DFT results

wurtzite MgTe (P63mc) (-2.4% biaxial strain in the (0001) plane) was studied in PBE0@PBE, where its calculated band gap E_g equals 3.95 eV. As measured, unstrained MgTe (β, wurtzite, P63mc) has a band gap of 3.49 eV (direct).